First-principles data

Formula & Symmetry & Case & Theory & Remark & Result \\
\hline
Al$_{2}$Na$_{4}$Sc$_{2}$Se$_{5}$Te$_{3}$ & Cm, No. 8 & - & PET-OMat-S (machine-learned potential) & - & cell volume per atom 25.1 Å³ per atom \\
As$_{6}$Ca$_{3}$Hf$_{2}$Y & C2/m, No. 12 & (010) facet, 5.9 Å film & r²SCAN+SOC & - & E$_{vac}$ − E$_{F}$ 4.45 eV \\
CrMo$_{2}$NPt & P4/mmm, No. 123 & point defect Vac$_{N}$ (q = 0), 30-atom cell & r²SCAN+rVV10 & doubtful & electronic DOS in a window of about ±0.4 eV centered on the Fermi energy 0.718 states/eV per atom; spin polarisation in the vicinity of the Fermi level -9.54 %; net magnetic moment of the simulation cell (spin only) 5.784 μB; largest local spin magnetic moment μ$_{spin}$ 2.236 μB \\
AcNaTe$_{2}$ & R$\bar{3}$m, No. 166 & point defect Ac$_{i}$ (q = 0), 28-atom cell & SCAN+rVV10 & doubtful & net magnetic moment of the simulation cell (spin only) 0.492 μB; largest local spin magnetic moment μ$_{spin}$ 0.040 μB \\
La$_{2}$LiMoO$_{6}$ & P2$_{1}$/c, No. 14 & point defect Vac$_{O}$ (q = 0) (site 3 of 3), 40-atom cell, from the pure elements & vdW-DF2 & doubtful: it includes the strain energy of another functional's geometry & E$_{form}$ 5.45 eV \\
Cs3TeO3F3 & R3 & Cl substituting for O, 1 in 9 & r2SCAN & - & net magnetic moment of the simulation cell (spin only) 1 μB; largest local spin magnetic moment μ$_{spin}$ 0.162 μB \\
BCoNY & P4/nmm, No. 129 & point defect Co$_{Y}$ (q = 0), 32-atom cell, from the pure elements & PBEsol & doubtful: this method may have relaxed the cell to another structure than the given one & E$_{form}$ 6.03 eV \\
La3CuAl3Si2 & P31m & In substituting for Si, 1 in 6 & r2SCAN & - & substitution energy E$_{sub}$ 0.52 eV \\
LuHOS & P21/m & - & SevenNet-l3i5 (machine-learned potential) & - & cell volume per atom 14.7 Å³ per atom \\
GaIn$_{2}$PSb$_{2}$ & I$\bar{4}$m2, No. 119 & point defect Ga$_{Sb}$ (q = 0), 30-atom cell, from the pure elements & optB88-vdW & doubtful: it includes the strain energy of another functional's geometry & E$_{form}$ 0.84 eV \\
Ga$_{2}$ScZn$_{2}$ & I4/mmm, No. 139 & point defect Tl$_{Ga}$, 1 in 10 & HSE12 & - & electronic DOS in a window of about ±0.4 eV centered on the Fermi energy 0.186 states/eV per atom \\
InMg$_{2}$NbRh$_{4}$ & P4/mmm, No. 123 & point defect Ge$_{In}$, 1 in 4 & PBEsol & - & electronic DOS in a window of about ±0.4 eV centered on the Fermi energy 0.399 states/eV per atom \\
Cd$_{5}$S$_{3}$Te$_{2}$ & Cm, No. 8 & point defect S$_{Cd}$ (q = 0) (site 4 of 5), 30-atom cell, from the pure elements & PET-MAD-S 1.6 (machine-learned potential) & - & E$_{form}$ 2.62 eV \\
Mo$_{3}$V & Fm$\bar{3}$m, No. 225 & - & LDA & doubtful: it includes the strain energy of another functional's geometry & ΔH$_{f}$ -0.09 eV atom⁻¹ \\
N$_{6}$NbTi$_{4}$Zr & P2/m, No. 10 & - & MS1 & - & electronic DOS in a window of about ±0.4 eV centered on the Fermi energy 0.439 states/eV per atom \\
C$_{5}$Si$_{2}$Ti$_{2}$W & R3m, No. 160 & - & PET-OMat-S (machine-learned potential) & - & ΔH$_{f}$ 0.04 eV atom⁻¹ \\